vacuum-separated ZrO₂ (101) slab containing 8 cation planes and constructed from the non-centrosymmetric orthorhombic structure (space group Pca2_1), polar axis c, with 1 × (3 O replaced by 2 N) on each face per 37 Å² cell, faces named by its polarization as cut
functional: one-shot HSE06 on r2SCAN+rVV10 orbitals and geometries
remark: not checked against measurements; the film left that phase as it relaxed, and what it became depends on the search
surface excess energy per unit area, averaged over the top and bottom surfaces and referenced to the crystal and free NH₃ and H₂O at 0 K: 3.362 J m⁻²
total energy referenced to the monoclinic (P21/c) bulk crystal and isolated NH₃ and H₂O at T = 0 K: 1035.0 meV per cation
substitution energy relative to the bare film per 3 O replaced with 2 N, with NH₃ as reactant and H₂O as product (negative if favourable): 3.661 eV

isolated slab with 3 metal-atom layers built from bulk antipolar Pbca Hf₀.₅Zr₀.₅O₂ in the (201) orientation, clean slab, Hf and Zr on alternating planes, indexed to a 10.0 × 5.2 × 5.1 Å bulk cell
functional: one-shot HSE06 on r2SCAN+rVV10 orbitals and geometries
remark: not checked against measurements; the film left that phase as it relaxed, and what it became depends on the search
slab energy in excess of the bulk crystal divided by the total area of both surfaces: 1.328 J m⁻²
energy above the bulk monoclinic (P21/c) polymorph: 1086.1 meV per cation

vacuum-separated HfO₂ (011) slab containing 8 cation planes and constructed from the non-centrosymmetric orthorhombic structure (space group Pca2_1), polar axis along c, under +1.5% biaxial strain, clean surfaces
functional: r2SCAN on r2SCAN+rVV10 geometries
remark: not checked against measurements; includes the effect of the field from its faces' net charge; it may have no barrier to the lower form; only metastable
surface excess energy per unit area, averaged over both sides and referenced to the equally strained crystal: 1.823 J m⁻²
E_rel (ref. bulk m-phase, P21/c, at zero strain): 617.8 meV per cation